{"formula": "Y2NiAl4Si2", "sg": "I4/mmm, No. 139", "xc": "r2SCAN", "modulus of rigidity (G) [GPa]": 71.9, "Young modulus [GPa]": 174, "Poisson's ratio σ": 0.21, "density ρ [g/cm³]": 4.13, "B [GPa]": 101, "A^U": 0.04}
{"formula": "Sc4AuSnC2", "sg": "P-6m2, No. 187", "xc": "r2SCAN", "shortest Sc–C bond length [Å]": 2.29, "shortest Sc–Au bond length [Å]": 2.91, "shortest Sc–Sn bond length [Å]": 3.16}